DFT results

[HSE06] silicon, Pd substitutional (Pd(Si)), total spin moment of 1 μB in the +1 charge state and 0 μB in the 0 charge state (remark: the spin is unsure; the carrier changes its orbital on the way; such barriers missed their lab check, and real ones can be far lower): Marcus hole-capture barrier, q = 0 = 0.03 eV
[DD-r2SCAN] beta-Si3N4 (P63/m), Os on Si's site, net spin 0 μB at charge -2 and 1 μB at charge -3 (remark: one charge is never the lowest (negative U); the spin is unsure; such barriers missed their lab check, and real ones can be far lower): Eb (Marcus), electron capture, q = -2 = 0.32 eV
[r²SCAN] monoclinic HfO2 (P21/c), P on O's site, on the O site with 3 Hf neighbours at a mean 2.08 Å, net spin 1 μB at charge +6 and 0 μB at charge +5, in a metastable form at charge +5 (remark: it has rearranged away from the named sites; one charge is never the lowest (negative U); an unsure charge correction; one vibration describes it poorly; the host also self-traps holes; from an extrapolated curve; such barriers missed their lab check, and real ones can be far lower): Marcus hole-capture barrier, q = +5 = 0.24 eV
[HISS] wurtzite GaN (P63mc), N on Ga's site, net spin 1 μB at charge +1 and 0 μB at charge 0 (remark: the carrier moves to other atoms on the way, and a lower barrier may exist; such barriers missed their lab check, and real ones can be far lower): Marcus hole-capture barrier, q = 0 = 0.73 eV
[HISS] 4H-silicon carbide (P6₃mc), Ta in an interstitial position (Taᵢ), total spin moment of 1 μB in the +2 charge state and 0 μB in the +1 charge state (remark: such barriers missed their lab check, and real ones can be far lower): Eb (Marcus), electron capture, q = +2 = 1.16 eV, Marcus hole-capture barrier, q = +1 = 1.96 eV